DFT results

## Pr1 Zn1 [P63/mmc], (11-20) face
r2SCAN+rVV10 results
work function: 3.50 eV